Simulation summary

amorphous In-Ga-Zn oxide (In:Ga:Zn = 4:1:1), In atom (bonded to 6 O; 2.68 Å from the defect) at interstitial H (charge -1; as a hydroxyl; nearest metals Ga at 2.5 Å, Ga at 2.5 Å, In at 2.6 Å, In at 2.7 Å and In at 2.8 Å) by r2SCAN (remark: not checked against measurements; a learned potential made the glass; the structure isn't a minimum in HSE06; metals trap two of the electrons, and in HSE06 such forms are almost never as stable as charge +1; without the cell's charged background, about 0.2 eV higher per unit of positive charge; with the core hole its sign may differ) → initial-state indium 1s core-electron binding energy minus its mean value in the film without defects 0.36 eV, initial-state In 1s core-level binding energy shift relative to the same atom in the defect-free structure 0.37 eV
amorphous oxide with a metal composition of In:Ga:Zn = 3:1:1, In atom (with a share of the trapped electrons; neighbours O at 2.13, 2.13 and 2.18 Å; nearest metal Ga at 2.60 Å; 2.73 Å from the defect) at interstitial H (charge -1; as a hydroxyl; nearest metals In at 2.7 Å, In at 2.7 Å, In at 2.7 Å, In at 2.8 Å and Ga at 3.1 Å) by r2SCAN (remark: not checked against measurements; a learned potential made the glass; metals trap two of the electrons, and in HSE06 such forms are almost never as stable as charge +1; includes a lasting rearrangement of the glass; without the cell's charged background, about 0.2 eV higher per unit of positive charge; with the core hole its sign may differ) → initial-state indium 1s core-electron binding energy minus its mean value in the film without defects 0.56 eV, initial-state In 1s core-level binding energy shift relative to the same atom in the defect-free structure 0.57 eV
amorphous oxide with a metal composition of In:Ga:Zn = 2:3:1, In atom (with a share of the trapped electrons; neighbours O at 2.13, 2.15, 2.18 and 2.20 Å; nearest metal In at 2.77 Å; 2.04 Å from the defect) at an O vacancy with one H 2.6 Å away (charge -1; as H on metal; the missing O was bonded to 3 In; the metals nearest to the vacant site are In at 1.5 Å, In at 2.0 Å, In at 2.3 Å, Ga at 3.1 Å and Zn at 3.2 Å) by r2SCAN (remark: not checked against measurements; a learned potential made the glass; metals trap two of the electrons, and in HSE06 such forms are almost never as stable as charge +1; without the cell's charged background, about 0.2 eV higher per unit of positive charge; with the core hole its sign may differ) → initial-state indium 1s core-electron binding energy minus its mean value in the film without defects 0.01 eV, initial-state In 1s core-level binding energy shift relative to the same atom in the defect-free structure 0.30 eV
amorphous In-Ga-Zn oxide (In:Ga:Zn = 2:1:3), In atom (bonded to 5 O; to 6 O without the defect; 2.44 Å from the defect) at an O vacancy (charge +2; the missing O was bonded to 3 In and 1 Zn; nearest metals In at 2.3 Å, In at 2.3 Å, In at 2.4 Å, Zn at 2.8 Å and Zn at 3.3 Å) by r2SCAN (remark: not checked against measurements; a learned potential made the glass; without the cell's charged background, about 0.2 eV higher per unit of positive charge; with the core hole its sign may differ) → initial-state indium 1s core-electron binding energy minus its mean value in the film without defects 0.62 eV, initial-state In 1s core-level binding energy shift relative to the same atom in the defect-free structure 0.41 eV
amorphous oxide with a metal composition of In:Ga:Zn = 10:1:1, In atom (bonded to 6 O; 2.64 Å from the defect) at interstitial H (charge +1; as a hydroxyl; nearest metals In at 2.4 Å, In at 2.6 Å, In at 2.7 Å, In at 2.8 Å and In at 3.1 Å) by r2SCAN (remark: not checked against measurements; a learned potential made the glass; without the cell's charged background, about 0.2 eV higher per unit of positive charge; with the core hole its sign may differ) → initial-state indium 1s core-electron binding energy minus its mean value in the film without defects 0.34 eV, initial-state In 1s core-level binding energy shift relative to the same atom in the defect-free structure -0.06 eV
indium gallium oxide (amorphous, 1 In per 2 Ga), In atom (bonded to 5 O; 2.58 Å from the defect) at interstitial H (charge +1; as a hydroxyl; nearest metals Ga at 2.5 Å, In at 2.6 Å, Ga at 2.6 Å, In at 2.7 Å and In at 2.9 Å) by r2SCAN (remark: not checked against measurements; a learned potential made the glass; without the cell's charged background, about 0.2 eV higher per unit of positive charge; with the core hole its sign may differ) → initial-state indium 1s core-electron binding energy minus its mean value in the film without defects 0.69 eV, initial-state In 1s core-level binding energy shift relative to the same atom in the defect-free structure 0.41 eV
amorphous oxide with a metal composition of In:Ga:Zn = 3:2:1, In atom (bonded to 5 O; 2.62 Å from the defect) at interstitial H (charge +1; as a hydroxyl; nearest metals In at 2.5 Å, In at 2.5 Å, In at 2.6 Å, In at 3.1 Å and Ga at 3.3 Å) by r2SCAN (remark: not checked against measurements; a learned potential made the glass; without the cell's charged background, about 0.2 eV higher per unit of positive charge; with the core hole its sign may differ) → initial-state indium 1s core-electron binding energy minus its mean value in the film without defects 0.03 eV, initial-state In 1s core-level binding energy shift relative to the same atom in the defect-free structure 0.27 eV
amorphous oxide with a metal composition of In:Ga:Zn = 1:3:6, In atom (bonded to 5 O; 3.44 Å from the defect) at an O vacancy holding two H (charge +2; as one H on metal and a hydroxyl; the missing O was bonded to 1 Ga and 3 Zn; nearest metals Ga at 1.6 Å, Zn at 2.1 Å, Zn at 2.1 Å, Zn at 2.6 Å and In at 3.4 Å) by r2SCAN (remark: not checked against measurements; a learned potential made the glass; without the cell's charged background, about 0.2 eV higher per unit of positive charge; with the core hole its sign may differ) → initial-state indium 1s core-electron binding energy minus its mean value in the film without defects -0.11 eV, initial-state In 1s core-level binding energy shift relative to the same atom in the defect-free structure -0.06 eV
amorphous oxide with a metal composition of In:Ga:Zn = 5:1:6, In atom (bonded to 5 O; 3.96 Å from the defect) at an O vacancy (charge 0; the missing O was bonded to 1 In, 1 Ga and 2 Zn; nearest metals Ga at 1.4 Å, Zn at 1.6 Å, Zn at 1.7 Å, In at 2.7 Å and Zn at 3.3 Å) by r2SCAN (remark: not checked against measurements; a learned potential made the glass; with the core hole its sign may differ) → initial-state indium 1s core-electron binding energy minus its mean value in the film without defects 0.14 eV, initial-state In 1s core-level binding energy shift relative to the same atom in the defect-free structure -0.01 eV
indium zinc oxide (amorphous, 5 In per 1 Zn), In atom (bonded to 5 O; 3.56 Å from the defect) at an O vacancy holding one H (charge +1; as H on metal; the missing O was bonded to 3 In; nearest metals In at 1.9 Å, In at 2.0 Å, In at 2.1 Å, In at 3.6 Å and In at 3.7 Å) by r2SCAN (remark: not checked against measurements; a learned potential made the glass; without the cell's charged background, about 0.2 eV higher per unit of positive charge; with the core hole its sign may differ) → initial-state indium 1s core-electron binding energy minus its mean value in the film without defects 0.44 eV, initial-state In 1s core-level binding energy shift relative to the same atom in the defect-free structure 0.03 eV
indium gallium oxide (amorphous, 2 In per 1 Ga), In atom (bonded to 5 O; to 6 O without the defect; 3.58 Å from the defect) at an O vacancy (charge 0; the missing O was bonded to 2 In and 1 Ga; nearest metals In at 1.7 Å, In at 1.9 Å, Ga at 2.0 Å, In at 3.6 Å and In at 3.8 Å) by r2SCAN (remark: not checked against measurements; a learned potential made the glass; with the core hole its sign may differ) → initial-state indium 1s core-electron binding energy minus its mean value in the film without defects -0.44 eV, initial-state In 1s core-level binding energy shift relative to the same atom in the defect-free structure -0.23 eV
non-crystalline InGaZnO4, In atom (bonded to 6 O; 3.89 Å from the defect) at an O vacancy holding one H (charge -1; as H on metal; the missing O was bonded to 2 In and 2 Zn; nearest metals Zn at 1.8 Å, Zn at 2.0 Å, In at 2.1 Å, In at 2.6 Å and Zn at 3.8 Å) by r2SCAN (remark: not checked against measurements; a learned potential made the glass; it may ionize in a larger cell; metals trap two of the electrons, and in HSE06 such forms are almost never as stable as charge +1; without the cell's charged background, about 0.2 eV higher per unit of positive charge; with the core hole its sign may differ) → initial-state indium 1s core-electron binding energy minus its mean value in the film without defects -0.20 eV, initial-state In 1s core-level binding energy shift relative to the same atom in the defect-free structure 0.06 eV
amorphous In-Ga oxide (In:Ga = 1:5), In atom (with a share of the trapped electrons; neighbours O at 2.19, 2.22, 2.32 and 2.33 Å; nearest metal Ga at 2.78 Å; 2.63 Å from the defect) at interstitial H (charge -1; as a hydroxyl; nearest metals Ga at 2.4 Å, In at 2.6 Å, Ga at 2.7 Å, Ga at 2.9 Å and Ga at 2.9 Å) by r2SCAN (remark: not checked against measurements; a learned potential made the glass; metals trap two of the electrons, and in HSE06 such forms are almost never as stable as charge +1; without the cell's charged background, about 0.2 eV higher per unit of positive charge; with the core hole its sign may differ) → initial-state indium 1s core-electron binding energy minus its mean value in the film without defects 0.06 eV, initial-state In 1s core-level binding energy shift relative to the same atom in the defect-free structure -0.17 eV
amorphous In2O3, In atom (bonded to 6 O; 3.70 Å from the defect) at interstitial H (charge +1; as a hydroxyl; nearest metals In at 2.6 Å, In at 2.7 Å, In at 2.7 Å, In at 2.9 Å and In at 2.9 Å) by r2SCAN (remark: not checked against measurements; a learned potential made the glass; without the cell's charged background, about 0.2 eV higher per unit of positive charge; with the core hole its sign may differ) → initial-state indium 1s core-electron binding energy minus its mean value in the film without defects 0.27 eV, initial-state In 1s core-level binding energy shift relative to the same atom in the defect-free structure -0.02 eV
indium zinc oxide (amorphous, 1 In per 2 Zn), In atom (bonded to 6 O; 3.76 Å from the defect) at an O vacancy holding two H (charge +2; as one H on metal and a hydroxyl; the missing O was bonded to 1 In and 3 Zn; nearest metals Zn at 1.9 Å, Zn at 2.0 Å, In at 2.2 Å, Zn at 2.2 Å and Zn at 2.8 Å) by r2SCAN (remark: not checked against measurements; a learned potential made the glass; without the cell's charged background, about 0.2 eV higher per unit of positive charge; with the core hole its sign may differ) → initial-state indium 1s core-electron binding energy minus its mean value in the film without defects 0.03 eV, initial-state In 1s core-level binding energy shift relative to the same atom in the defect-free structure -0.02 eV
indium gallium oxide (amorphous, 1 In per 1 Ga), In atom (bonded to 5 O; 2.58 Å from the defect) at interstitial H (charge +1; as a hydroxyl; nearest metals In at 2.4 Å, Ga at 2.4 Å, Ga at 2.5 Å, In at 2.6 Å and In at 3.8 Å) by r2SCAN (remark: not checked against measurements; a learned potential made the glass; without the cell's charged background, about 0.2 eV higher per unit of positive charge; with the core hole its sign may differ) → initial-state indium 1s core-electron binding energy minus its mean value in the film without defects 0.09 eV, initial-state In 1s core-level binding energy shift relative to the same atom in the defect-free structure 0.20 eV
amorphous In-Ga-Zn oxide (In:Ga:Zn = 5:1:3), In atom (bonded to 6 O; 3.77 Å from the defect) at an O vacancy (charge +2; the missing O was bonded to 2 In and 1 Ga; nearest metals In at 1.4 Å, In at 2.5 Å, Zn at 2.9 Å, Ga at 3.0 Å and Zn at 3.3 Å) by r2SCAN (remark: not checked against measurements; a learned potential made the glass; includes a lasting rearrangement of the glass; without the cell's charged background, about 0.2 eV higher per unit of positive charge; with the core hole its sign may differ) → initial-state indium 1s core-electron binding energy minus its mean value in the film without defects 0.03 eV, initial-state In 1s core-level binding energy shift relative to the same atom in the defect-free structure 0.27 eV
amorphous In-Zn oxide (In:Zn = 2:1), In atom (neighbours O at 2.06, 2.07, 2.18 and 2.23 Å; H at 1.83 Å; nearest metal Zn at 3.22 Å; 1.83 Å from the defect) at an O vacancy holding one H (charge -1; as H on metal; the missing O was bonded to 3 In; nearest metals In at 1.8 Å, In at 2.0 Å, In at 3.0 Å, In at 3.5 Å and Zn at 3.5 Å) by r2SCAN (remark: not checked against measurements; a learned potential made the glass; it may ionize in a larger cell; metals trap two of the electrons, and in HSE06 such forms are almost never as stable as charge +1; includes a lasting rearrangement of the glass; without the cell's charged background, about 0.2 eV higher per unit of positive charge; with the core hole its sign may differ) → initial-state indium 1s core-electron binding energy minus its mean value in the film without defects 0.08 eV, initial-state In 1s core-level binding energy shift relative to the same atom in the defect-free structure 0.32 eV